alpha-cristobalite SiO2 (101) surface, single silanol coverage 4.9 /nm², reaction O-Mn(iPr-amd)* + H2O + H2O → O-Mn(OH)* + HiPr-amd + H2O (co-reactant's ligand exchange; following O-H* + Mn(iPr-amd)2 → O-Mn(iPr-amd)* + HiPr-amd; the grafted Mn is bonded to one O and one OH of the surface; iPr-amd = N,N'-diisopropylacetamidinato), 1.63 nm² cell by transition-state theory on r²SCAN+rVV10 (remark: this method missed its lab check on barriers; a barrierless path may exist; a lower path may exist; the products lie above the transition state) → log10 of the rate constant of crossing the barrier in s⁻¹ (from the adsorbed state, 100 °C) 6.6, log10 of the rate constant of crossing the barrier in s⁻¹ (from the adsorbed state, 200 °C) 7.6, log10 of the rate constant of crossing the barrier in s⁻¹ (from the adsorbed state, 300 °C) 8.3, log10 of the rate constant of crossing the barrier in s⁻¹ (from the adsorbed state, 400 °C) 8.8